Mg4IrPtGe2 [P-6m2] was studied in r²SCAN, where its single-crystal elastic constant C11 equals 235 GPa, its single-crystal elastic constant C12 equals 114 GPa, its single-crystal elastic constant C13 equals 35.5 GPa, its single-crystal elastic constant C33 equals 162 GPa and its single-crystal elastic constant C44 equals 58.2 GPa.
orthorhombic Cr₂TaSi₆ [No. 21] was studied in r²SCAN, where its single-crystal elastic constant C11 equals 375 GPa, its single-crystal elastic constant C12 equals 65.7 GPa, its single-crystal elastic constant C13 equals 87.3 GPa, its single-crystal elastic constant C22 equals 406 GPa, its single-crystal elastic constant C23 equals 91.6 GPa and its single-crystal elastic constant C33 equals 433 GPa.
Within r2SCAN+rVV10, orthorhombic Ga₂Te₅ (digallium pentatelluride) [No. 36] is found to have a single-crystal elastic constant C44 of 11.4 GPa, a single-crystal elastic constant C55 of 7.0 GPa and a single-crystal elastic constant C66 of 17.9 GPa.
monoclinic ZnCo₂Y₂ [No. 15] was studied in r²SCAN, where its single-crystal elastic constant C11 equals 99.2 GPa, its single-crystal elastic constant C12 equals 44.5 GPa, its single-crystal elastic constant C13 equals 63.9 GPa, its single-crystal elastic constant C22 equals 99.9 GPa, its single-crystal elastic constant C23 equals 64.0 GPa and its single-crystal elastic constant C33 equals 127 GPa.
monoclinic VNb₂C₂ [No. 12] was studied in r²SCAN, where its single-crystal elastic constant C44 equals 98.4 GPa, its single-crystal elastic constant C55 equals 144 GPa, its single-crystal elastic constant C66 equals 123 GPa, its single-crystal elastic constant C15 equals 1.9 GPa, its single-crystal elastic constant C25 equals 8.6 GPa and its single-crystal elastic constant C35 equals -2.2 GPa.
monoclinic WYSr₂O₆ [No. 12] was studied in r2SCAN+U, where its single-crystal elastic constant C11 equals 244 GPa, its single-crystal elastic constant C12 equals 85.8 GPa, its single-crystal elastic constant C13 equals 117 GPa, its single-crystal elastic constant C22 equals 241 GPa, its single-crystal elastic constant C23 equals 104 GPa and its single-crystal elastic constant C33 equals 249 GPa.
Within r²SCAN, monoclinic Tc₃K₂S₆ [No. 15] is found to have a single-crystal elastic constant C11 of 71.1 GPa, a single-crystal elastic constant C12 of 24.5 GPa, a single-crystal elastic constant C13 of 16.0 GPa, a single-crystal elastic constant C22 of 55.2 GPa, a single-crystal elastic constant C23 of 30.5 GPa and a single-crystal elastic constant C33 of 77.6 GPa.
cubic Al₂₀Cr₂Pr [No. 227] was studied in r²SCAN, where its single-crystal elastic constant C11 equals 163 GPa, its single-crystal elastic constant C12 equals 54.9 GPa and its single-crystal elastic constant C44 equals 60.4 GPa.